DFT results

crystal; space group; functional; volume per atom [Å³ per atom]
K4SiSe4; P42/nmc, no. 137; r2SCAN+rVV10; 31
LaY2MgAu4; R-3m, no. 166; DFT-r2SCAN; 23
Hf2Au8Al; Immm; DFT-r2SCAN; 18
Rh2In2Ga; P4/mbm, no. 127; DFT-r2SCAN; 17
SrAg2TiF8; P2/m, no. 10; DFT-r2SCAN; 15
Ca2Au7; Cmcm, no. 63; DFT-r2SCAN; 20
Cu2RhBr6; C2/m; r2SCAN+U+rVV10; 24
Mg3Rh4Sn; R-3m, no. 166; DFT-r2SCAN; 15